Formula & Symmetry & System & Theory & Result \\
\hline
Heusler FeCo$_2$Ge & No. 225 & Fe-site In, 1/8 substitution & DFT-r2SCAN & electronic density of states near the Fermi level (within about 0.4 eV) 0.198 states/eV per atom; spin polarization around the Fermi energy 59.13 %; net spin magnetic moment per cell 43 μB; maximum local spin moment 3.121 μB \\
Na2YScSe4 & P2/m & S substituting for Se (next to 3 Na, 2 Sc and 1 Y), 6.25% S & DFT-PBEsol & computed maximum gap around the Fermi energy 1.387 eV; computed energy separation between the highest filled and lowest empty states 1.387 eV \\
Ta3W4Cr & P4/mmm & (110) surface, 4.5 Å film & DFT-r2SCAN & vacuum work function 4.66 eV \\
(10$\bar{1}$0)-oriented Na$_3$Ba$_3$As$_2$Bi surface & No. 189 & d$_{slab}$ = 7.1 Å & DFT-HSE06 & computed direct band gap 0.518 eV \\
(0 1 0)-oriented MgLu$_2$TiO$_6$ surface & No. 14 & d$_{slab}$ = 8.3 Å & HSE03 & computed energy band gap 4.39 eV \\
Sb$_2$Se$_2$Te & No. 160 & - & DFT-HSE06 & computed maximum gap around the Fermi energy 0.609 eV; computed energy separation between the highest filled and lowest empty states 0.609 eV \\
Ir2CoZn & Cm & - & PBEsol+DMFT & maximum long-time d-shell magnetic moment in the paramagnetic phase 0.873 μB; largest equal-time local magnetic moment of any d shell 1.613 μB \\
CoPtCu2 & I-4m2 & - & EAM (force field) & Voigt–Reuss–Hill shear modulus 54.10 GPa; modulus of elasticity (Hill average) 146.8 GPa; elastic stiffness coefficient c$_{11}$ 202.3 GPa; elastic stiffness coefficient c$_{12}$ 142.2 GPa; elastic stiffness coefficient c$_{13}$ 159.0 GPa; elastic stiffness coefficient c$_{33}$ 222.1 GPa \\
MoWTe$_4$ & No. 31 & - & OFR2 & electronic density of states near the Fermi level (within about 0.4 eV) 0.287 states/eV per atom \\
(0001)-oriented Mg$_2$Ga surface & No. 194 & d$_{slab}$ = 21.6 Å & vdW-DF2 & electronic density of states near the Fermi level (within about 0.2 eV) 0.406 states/eV per atom \\
(0 0 1)-oriented Co$_2$Pt surface & No. 141 & d$_{slab}$ = 11.0 Å & DFT-PBEsol & surface energy σ 2.37 J/m^2 \\
NaLiMgCoF$_6$ & No. 146 & - & RPA@r²SCAN & formation energy -3.01 eV atom⁻¹ \\